Calculated properties

Compound	System	Theory	Remark	Position of the 0/-1 charge transition level relative to the valence-band maximum of 4H-SiC [eV]
O dangling bond (backed by one Si) near the interface of SiO2 on the polar faces of 4H-SiC	3.3 Å into the amorphous SiO2 from interface 1, the Si face, (0001), of 4H-SiC against SiO2	r2SCAN	one site in one model; the same calculation in HSE06 missed its lab check	0.59